Ca4Sn9Te13 (space group I4/m) by hybrid DFT (HSE06) → calculated bandgap 1.00 eV
zinc beryllium oxide (Zn3BeO4) (space group Pmn21, orthorhombic) by hybrid DFT (HSE06) → calculated bandgap 3.51 eV